## Sc3Ni4As4 (Immm)
anisotropic Eliashberg theory in PBEsol results
superconducting temperature by anisotropic Eliashberg theory: 0.0 K